DFT results

With DFT (PBE), we obtain for Sr2Ca2SnGe [Pmn21] (remark: doubtful: it includes the strain energy of another functional's geometry) an energy of mixing from SrCaSn and SrCaGe in the Pnma structure of 8.355 meV/atom.